Computed values

When the gas-phase dissociation IrCp(CO)(NCMe)⁺ (rearranged) → IrCp(CO) + MeCN⁺ (NCMe: acetonitrile) is calculated with ωB97M-V//ωB97X-D3(BJ) (remark: not checked against measurements; a ground state's spin is unsure), the energy of dissociation at 0 K is 7.49 eV. We ran GGA-PBEsol on the band of the rock of NH2 bonded to Si (the lower in wavenumber of 2 such; one mode per cell) at the reacting site after the step N-H* + Hf(NMe2)4 → N-Hf(NMe2)3* + HNMe2 on β-Si₃N₄(10-10) with 4.5 NH₂/nm² and 4.5 NH/nm² (simulation cell of 1.3 nm²) (remark: not checked against measurements; the product may have lower forms) and found that its IR intensity per cell with the field normal to the surface is 2.5 km/mol. We ran optB86b-vdW on r²SCAN geometries on the point defect La_Ni in dinickel silicide (Pnma) (energetically preferred site among the inequivalent ones) (remark: not checked against measurements) and found that its heat of solution of lanthanum (references: bulk La and bulk Ni) is 3.96 eV. When a Ga atom (bonded to 4 O; 3.16 Å from the defect) at an O vacancy with one H 3.9 Å away (charge -1; as H on metal; the missing O was bonded to 1 Ga and 3 Zn; the metals nearest to the vacant site are Ga at 1.6 Å, Zn at 1.6 Å, Ga at 2.0 Å, Ga at 3.2 Å and Ga at 3.3 Å) in amorphous multicomponent oxide with In, Ga and Zn cations in a mole ratio of 1:3:2 is calculated with r²SCAN (remark: not checked against measurements; a learned potential made the glass; it may ionize in a larger cell; metals trap two of the electrons, and in HSE06 such forms are almost never as stable as charge +1; without the cell's charged background, about 0.2 eV higher per unit of positive charge; with the core hole its sign may differ), the initial-state contribution to the Ga 1s binding energy shift from the average over Ga atoms in the defect-free film is -0.03 eV and the initial-state gallium 1s core-electron binding energy minus that of the same atom without the defect is -0.09 eV. When an O atom (bonded to 2 Ga and 2 Zn; 2.85 Å from the defect) at an O vacancy with one H 2.9 Å away (charge -1; as H on metal; the missing O was bonded to 3 Ga; the metals nearest to the vacant site are Ga at 1.5 Å, Ga at 1.6 Å, Ga at 2.1 Å, Ga at 3.1 Å and Ga at 3.5 Å) in non-crystalline Ga-Zn oxide of metal composition Ga:Zn = 5:1 is calculated with HSE06 on r²SCAN geometries (remark: such values missed their lab check; a learned potential made the glass; metals trap two of the electrons), the NQCC C_Q for ¹⁷O is 3.01 MHz. We ran rev-vdW-DF2 on an ordered monolayer of the thiol C6H5F9S (R-SH → RS* + H*, R = 1H,1H,2H,2H-perfluorohexyl, H* on a surface anion) on clean (10-10) facet of GaN (areal density 3.04 nm⁻², 1-molecule supercell) and found that its number of tail bonds in the gauche conformation is 0 per cell, its mean number of surface anchoring bonds is 1 per molecule and its S(molecule)–Ga(surface) bond length is 2.25 Å. We ran GGA-PBEsol on S diffusion along the Σ13 (320)[001] symmetric tilt grain boundary in fcc Cu (remark: the same calculation in r2SCAN missed its lab check) and found that its vacancy-mediated migration barrier of substitutional S on Cu sites along [001], as an S–vacancy pair is 0.74 eV and its vacancy-mediated migration barrier of substitutional S on Cu sites along [2-30], as an S–vacancy pair is 1.32 eV. When an O atom (neighbours Ga at 1.86 Å (which has 4 O), Ga at 1.87 Å (5 O), Ga at 1.91 Å (4 O); 3.06 Å from the defect) at an O vacancy (charge +2; the missing O was bonded to 2 Ga; nearest metals Ga at 1.9 Å, Ga at 2.7 Å, Ga at 2.8 Å, In at 2.8 Å and Ga at 3.1 Å) in non-crystalline In-Ga oxide of metal composition In:Ga = 1:2 is calculated with r²SCAN (remark: not checked against measurements; a learned potential made the glass; without the cell's charged background, about 0.2 eV higher per unit of positive charge; with the core hole its sign may differ), the initial-state contribution to the O 1s binding energy shift from the average over O atoms in the defect-free film is 0.35 eV and the initial-state oxygen 1s core-electron binding energy minus that of the same atom without the defect is -0.34 eV. We ran r²SCAN+rVV10 on the reaction TiCl4 → TiCl3* + Cl* (dissociative adsorption) on anatase TiO₂(101), bare (simulation cell of area 1.16 nm²) and found that its ZPE contribution to Ea (from the adsorbed state) is -0.03 eV, its ΔE_ZPE of the TS, referenced to infinitely separated reactants is 0.01 eV, its ZPE correction to E_ads (before reaction) is 0.03 eV and its zero-point correction to the energy of reaction, from isolated reactants to the product is 0.03 eV. When an O atom (bonded to 1 In, 1 Ga and 2 Zn; 3.25 Å from the defect) at an O vacancy (charge +2; the missing O was bonded to 1 In, 1 Ga and 2 Zn; nearest metals Zn at 2.1 Å, Zn at 2.3 Å, Ga at 2.3 Å, In at 2.6 Å and Ga at 2.9 Å) in amorphous multicomponent oxide with In, Ga and Zn cations in a mole ratio of 1:1:4 is calculated with r²SCAN (remark: such values missed their lab check; a learned potential made the glass), the NQCC C_Q for ¹⁷O is 0.50 MHz and the EFG asymmetry parameter η is 0.23. We ran ωB97X-D3(BJ) on the gas-phase ligand exchange MoH2Cp2 + Al(N(CH3)2)3 → MoH(N(CH3)2)Cp2 + AlH(N(CH3)2)2 and found that its new Mo–N bond length in the first product is 2.06 Å, its Mayer's bond order for the new molybdenum-nitrogen bond in the first-listed product is 0.84, its Mo Hirshfeld charge (first product) is 0.48 e, its r_Al–H (new bond in product 2) is 1.58 Å, its Mayer bond order between the newly bonded Al and H atoms in the second product is 0.98 and its Hirshfeld charge on Al in the second product is 0.53 e. When the reaction La-O + NH3 → La-NH2 + H-O of one molecule with one La-O bond in La₂O₃ with an amorphous structure (at one 2.55 Å bond picked for a low transition state, with the attacked La bonded to 6 O, and the leaving O to 4 La at angles of 89°, 94° and 122° to the bond, in the product) is calculated with r²SCAN+rVV10 (remark: a learned potential made the glass; other bonds change too; the attacked bond doesn't fully break), the net Bader charge of the lanthanum atom under attack is 2.08 e, the Bader charge on the leaving O atom is -1.39 e, the Bader charge q of the N from the incoming molecule is -1.48 e and the Bader charge q(H) of the transferred atom is 0.60 e. We ran r²SCAN with a full core hole on an O atom (neighbours In at 2.08 Å (which has 5 O), In at 2.09 Å (5 O), In at 2.24 Å (6 O); 2.63 Å from the defect) at an O vacancy (charge +2; the missing O was bonded to 2 In and 1 Ga; nearest metals Ga at 2.1 Å, In at 2.3 Å, In at 2.4 Å, In at 3.4 Å and In at 3.6 Å) in non-crystalline In-Ga oxide of metal composition In:Ga = 2:1 (broadened by 1 eV, energy scale aligned to the experimental peak of ZnO) (remark: not checked against measurements; a learned potential made the glass) and found that its O K-edge σ_abs at peak 1 of 3 is 0.95 Mb, its cross section at the 2nd of 3 maxima in the O K-edge NEXAFS is 0.69 Mb and its O K-edge absorption cross section at the 3rd of 3 peaks is 0.36 Mb. We ran rev-vdW-DF2 on *CH₃CH(CH₃)C(CH₃)CH₃ → *CH₃C(CH₃)C(CH₃)CH₃ + *H on the Al/Ru-terminated RuAl(110) facet (remark: not checked against measurements) and found that its ΔE_rxn (species adsorbed separately) is -0.63 eV. We ran r²SCAN+rVV10 + harmonic transition-state theory on rescaled r²SCAN geometries and vibrations on interstitial He (Heᵢ) diffusion in trimolybdenum silicide (Pm-3n) (remark: not checked against measurements; most of the impurity would be trapped at vacancies, so a measured diffusivity would be lower) and found that its log10 of the diffusion coefficient in m²/s at 100 °C is -10.2, its log10 of the diffusion coefficient in m²/s at 400 °C is -8.6, its log10 of the diffusion coefficient in m²/s at 800 °C is -7.9, its Arrhenius activation energy Ea of diffusion at 400 °C is 0.26 eV and its base-10 logarithm of the Arrhenius prefactor for diffusion in m²/s at 400 °C is -6.6. When the reaction O-GeCl3* + H2O → O-GeCl2(OH)* + HCl (co-reactant's ligand exchange; following O-H* + GeCl4 → O-GeCl3* + HCl; the grafted Ge is bonded to one O of the surface) on α-cristobalite SiO₂(101) slab with 4.9 single Si–OH groups per square nanometer of surface (simulation cell of area 1.63 nm²) is calculated with r²SCAN+rVV10, the ZPE contribution to Ea (from the adsorbed state) is -0.09 eV, the ΔE_ZPE of the TS, referenced to infinitely separated reactants is 0.01 eV, the ZPE correction to E_ads (before reaction) is 0.11 eV and the ZPE correction to the reaction energy from separated reactants to separated products is -0.03 eV. When NH2NH adsorbed on Mo(110) precovered with 5.3 I per nm² (1.12 nm² cell) is calculated with rev-vdW-DF2 (remark: this method missed its lab check on clean surfaces), the formation energy relative to NH₃(g) and H₂(g) is 0.19 eV and the weakening of adsorption relative to the clean surface (positive if weaker) is 0.57 eV. When the reaction SiCl4* → SiCl3* + Cl* on Si-terminated PtSi(011) (axes b < a < c) precovered with 5.7 Cl per nm² (A = 1.58 nm²) is calculated with harmonic transition-state theory on optB88-vdW//rev-vdW-DF2 (remark: the same calculation in rev-vdW-DF2 missed its lab check on clean surfaces' barriers; the surface itself rearranges; the barrier may be too high, as the path starts above the reactants' lowest state; the saddle has no imaginary mode on a rigid slab; the layer rearranges into a higher form than its reference, and a lower one may exist; may be too fast, as any rise to the separated fragments isn't counted), the log10 k_fwd (s⁻¹) at 200 °C is -10.5, the log10 k_fwd (s⁻¹) at 300 °C is -6.6 and the log10 k_fwd (s⁻¹) at 400 °C is -3.9. We ran ωB97M-V/SMD//B3LYP-D4 with 12 explicit outer waters plus a DLPNO-CCSD(T) correction found without them on [Pt(OH)₄(H₂O)₂](aq) + CH₃N₅(aq) = [Pt(CH₃N₅)(OH)₄(H₂O)](aq) + H₂O (ligand, in any protonation state: 5-aminotetrazolate) (remark: not checked against measurements, and ωB97M-V/SMD's mean absolute error on binding constants is 2.5 log units) and found that its log K value for the reaction at 25 °C is 7.5. We ran ωB97X-D3(BJ) on the exchange reaction NbCl₅(g) + GeH₄(g) → NbHCl₄(g) + GeH₃Cl(g) and found that its new Nb–H bond length in the first product is 1.70 Å, its Mayer's bond order for the new niobium-hydrogen bond in the first-listed product is 0.95, its Nb Hirshfeld charge (first product) is 0.70 e, its r_Ge–Cl (new bond in product 2) is 2.15 Å, its Mayer bond order between the newly bonded Ge and Cl atoms in the second product is 1.01 and its Hirshfeld charge on Ge in the second product is 0.33 e. We ran HSE06 ΔSCF on an O atom (bonded to 1 Si at 1.67 Å and 2 Hf at 2.11 to 2.27 Å; 4.7 Å from the defect's centre; 0.4 Å into the amorphous SiO2 from the SiO2/HfO2 interface nearest the channel's upper face) at an O vacancy (charge +2; 0.5 Å into the amorphous SiO2 from the SiO2/HfO2 interface nearest the channel's upper face) in a stack of HfO₂ on Si(001) with an interfacial SiO₂ layer (remark: atoms' shifts narrowly missed their lab check; one small model of the interface; includes a wider rearrangement of the stack; the defect has rebonded away from its first site; a final state kept from drawing electrons into an empty level; not converged with the cell's size) and found that its O 1s binding energy shift with respect to the same atom without the defect is 1.35 eV. When one impact of a neutral 75 eV Ar atom on bare W(110) (incident along the normal, aimed at a point 0.1 Å from the middle of the widest gap between the top atoms, on a line that passes 1.57 Å from W at the top and 1.73 Å from W at the top, slab at 0 K, depths below the host's highest atom, negative above it) is calculated with r²SCAN molecular dynamics (remark: one trajectory, not a mean), the ΔE_pot at 22.2 fs is 27.44 eV, the ΔE_pot at 26.7 fs is 27.27 eV, the ΔE_pot at 31.5 fs is 51.53 eV, the ΔE_pot at 74.8 fs is 33.08 eV, the ΔE_pot at 183.5 fs is 43.64 eV and the ΔE_pot at 248.4 fs is 37.65 eV. When Sc at the Cu(111)/TiN(111) coincidence interface with N-terminated TiN (on the most open Cu position, 1 solute per 0.66 nm², 4:3 surface-cell ratio, 30° in-plane rotation, TiN under -2.4% and -2.4% strain) is calculated with r²SCAN (remark: not checked against measurements; an idealized interface, with no sites tried inside the TiN; the two sides sheared, so it depends on the coverage), the E_seg relative to a substitutional site in bulk Cu (negative if bound) is 0.01 eV. When the reaction Co(tmeda)Cl2(g) + chd(g) → Co(s) + tmeda(g) + C6H6(g) + 2 HCl(g) (chd: 1,3-cyclohexadiene, tmeda: tetramethylethylenediamine) is calculated with rev-vdW-DF2 (remark: this method missed its lab check, putting depositions too far uphill), the ΔE_rxn (electronic) is 0.41 eV, the free energy change of the reaction at 200 °C, 1 bar of each gas is -1.11 eV, the free energy change of the reaction at 300 °C, 1 bar of each gas is -1.36 eV and the free energy change of the reaction at 400 °C, 1 bar of each gas is -1.62 eV.